First-principles data

* amorphous Ga-Zn oxide (Ga:Zn = 5:1), Ga atom (neighbours O at 1.88, 1.88 and 1.94 Å; H at 1.61 and 2.03 Å; nearest metal Ga at 3.00 Å; 1.61 Å from the defect) at an O vacancy holding two H (charge +1; as two H on metals; the missing O was bonded to 2 Ga and 1 Zn; nearest metals Ga at 1.8 Å, Ga at 2.2 Å, Zn at 2.3 Å, Ga at 2.9 Å and Ga at 3.2 Å): DFT (r2SCAN) (remark: a learned potential made the glass; the structure isn't a minimum in HSE06; this method's Ga and In couplings were 30 to 70% too small in two measured radicals; the isotropic part lacks core polarization; this form is never the stable one in HSE06) ⁶⁹Ga isotropic hyperfine coupling constant -187 MHz, smallest-magnitude principal value of the ⁶⁹Ga hyperfine tensor -160 MHz, intermediate-magnitude ⁶⁹Ga A-tensor principal component -197 MHz, largest-magnitude principal component of the gallium-69 hyperfine interaction -204 MHz
* a-In-Ga-O (cation ratio In:Ga = 1:1), Ga atom (neighbours O at 1.82, 1.85 and 1.91 Å; H at 1.60 Å; nearest metal In at 2.94 Å; 1.6 Å from the defect) at an O vacancy holding one H (charge 0; as H on metal; the missing O was bonded to 1 In and 2 Ga; nearest metals Ga at 2.0 Å, Ga at 2.3 Å, In at 2.4 Å, In at 2.7 Å and In at 3.5 Å): HSE06 on r²SCAN geometries (remark: not checked against measurements; a learned potential made the glass; this method's Ga and In couplings were 30 to 70% too small in two measured radicals; the isotropic part lacks core polarization; this form is never the stable one in HSE06) ⁶⁹Ga isotropic hyperfine coupling constant 133 MHz, smallest-magnitude principal value of the ⁶⁹Ga hyperfine tensor 125 MHz, intermediate-magnitude ⁶⁹Ga A-tensor principal component 126 MHz, largest-magnitude principal component of the gallium-69 hyperfine interaction 148 MHz